## AlCl2⁻ + Br dissociation channel of isolated AlCl2Br⁻
ωB97M-V//ωB97X-D3(BJ) results
remark: not checked against measurements
dissociation energy (T = 0 K): 3.11 eV